First-principles data

formula & symmetry & case & method & remark & result & measured \\
\hline
Ag$_5$Fe$_4$Ga$_3$Se$_{12}$ & I$\bar{4}$, no. 82 & - & r²SCAN & - & density 5.47 g/cm³; energy above competing phases 45 meV/atom; cohesive energy 3.40 eV/atom; states at Fermi level 0.27 per eV per atom & - \\
GdGe15Te31I & P1 & - & r²SCAN+rVV10 & the magnetic order is undecided & largest atomic moment 7.03 μB; magnetisation 0.05 T; lead of parallel spins over the best other order 0.0 meV per magnetic atom & - \\
NiAs-type MgTe & P63/mmc & - & r²SCAN & - & formation energy -1.0 eV/atom & MgTe (phase not stated): formation enthalpy = -209.3 kJ/mol (298.15 K) \\
Li$_2$NdCuOSeS & P4/nmm, no. 129 & - & r²SCAN+rVV10 & 4f moments left out & net magnetic moment 0.0 μB/atom & - \\
Cs$_2$Ba$_{25}$Ti$_2$O$_{28}$ & P4mm, no. 99 & - & HSE06 & - & calculated band gap 0.0 eV & - \\
Ca$_2$Y$_2$Hf$_4$N$_7$ & P3m1, no. 156 & - & r²SCAN & - & net magnetic moment 0.0 μB/atom & - \\
monoclinic indium germanate & - & ion: H, by: interstitial, directions: 3 & a search for hops corrected in HSE06 (with a learned potential, which alone relaxed some or all structures) & - & migration barrier for interstitial H in all three directions, by HSE06 0.62 eV & - \\
TlGdSe2 & Fd-3m & - & r²SCAN & - & net magnetic moment 0.0 μB/atom & - \\
Li7Hf14N18 & C2/m & compare: mixture & RPBE & - & volume in RPBE 11.24 Å³ per atom; formation energy in RPBE -1.295 eV per atom & - \\
BaCu$_4$Ag & Cmmm, no. 65 & - & r²SCAN & - & volume 18 Å³/atom & - \\
magnesium tetraphosphide (MgP$_4$) & P2$_1$/c, no. 14 & - & r²SCAN+rVV10 & - & net magnetic moment 0.0 μB/atom & - \\
KMgBi & Pnma, no. 62 & - & r²SCAN & - & formation energy -0.6 eV/atom & - \\